Simulation summary

1. Ba4Ag2As2SeS (space group P-3m1): r2SCAN+rVV10 V/N 30 Å^3/atom
2. tetragonal GaSe2Tl (space group I4/mcm), elements: metals: r²SCAN formation energy E_f of the most favorable swap defect between two different elements 2.06 eV
3. calcite-type BO3Sc (space group R-3c): r²SCAN ΔEf -3.3 eV per atom
4. Hf3C2Te (space group P63/mmc): r²SCAN ΔEf -1.0 eV per atom
5. CeIn5(BO3)6 (space group P-3), neutral O vacancy: r²SCAN total magnetic moment change ΔM upon vacancy formation 0.00 μB
6. ThSe2 (space group P-3m1): G₀W₀@r2SCAN (with r2SCAN's spin-orbit coupling added) computed min. direct gap (G0W0, incl. SOC) 3.67 eV, computed direct QP gap minus fundamental QP gap (G_0W_0, SOC included) 0.35 eV
7. monoclinic O24PtTi11 (space group Cm): r²SCAN incompressibility 195 GPa
8. rhombohedral GaIrOs3Si3 (space group R3): r2SCAN+rVV10 V/N 14 Å^3/atom
9. orthorhombic Ge3TeTh2(010) (space group Ama2): r²SCAN (remark: on (010), next to Te and Th) r2SCAN H2(g) dissociative chemisorption barrier 1.97 eV, r2SCAN transition-state energy for H2 dissociation 1.97 eV
10. monoclinic CdN29Pm29S (space group C2/m): r²SCAN mass density 7.86 g/cc, energy above the convex hull of competing phases 29 meV atom⁻¹
11. tetragonal AsO4Y (space group P4/nbm): HSE computed Eg (direct) 5.54 eV
12. monoclinic C10Hf5Nb3Sc2(71-1) (space group C2/m): r²SCAN surface energy per unit area 1.7 J m⁻²
13. hexagonal Ba3BrCa4ClH12 (space group P-6): r²SCAN V/N 16 Å^3/atom
14. orthorhombic GeNi3Zr4(112) (space group Pmm2), non-spin-polarized: GGA-PBEsol surface energy per unit area 1.9 J m⁻²
15. Sr (space group Fm-3m), (110) surface: r2SCAN+rVV10 work function 2.7 eV; vs experiment: Sr (Fm-3m): work function = 2.76 eV
16. hexagonal BiLiPd(10-11) (space group P6_3/mmc): r2SCAN+rVV10 surface energy per unit area 0.8 J m⁻²
17. cubic AgCa3O (space group Pm-3m): r²SCAN ΔEf -1.4 eV per atom
18. MoO3 (space group P2/c): r²SCAN mass density 4.41 g/cc, energy above the convex hull of competing phases -33 meV atom⁻¹, cohesive energy 5.61 eV per atom; vs experiment: MoO3 (orthorhombic, Pnma): density = 4.6 g/cm³; MoO3 (rhombic, Pnma): cohesive energy = 5.5367 eV per atom (0 K)
19. Cu2Sb-type AsFeMn: r²SCAN (remark: the magnetic order is undecided) largest atomic magnetic moment 3.85 μB, magnetization 0.74 T, magnitude of the spin polarisation P at the Fermi energy 54 %, energy of the lowest non-ferromagnetic order relative to the ferromagnetic state -117 meV per magnetic atom; vs experiment: ordered moment = 3.6 μB (Cu2Sb type, for Mn, M(II) site, mainly Mn)
20. triclinic Al16Cu16S16SnTe15 (space group P1), non-spin-polarized: B3LYP computed bandgap 1.7 eV
21. BiSb2Te4 (space group R-3m): r2SCAN+rVV10 total magnetic moment per atom 0.0 μ_B/atom
22. tetragonal AgLaSb2(112) (space group P4/nmm): r2SCAN+rVV10 work function 4.2 eV
23. rhombohedral Ag3Bi2K3 (space group R-3m): r²SCAN ΔEf -0.3 eV per atom
24. Ag (space group Cm): r2SCAN+rVV10 total magnetic moment per atom 0.0 μ_B/atom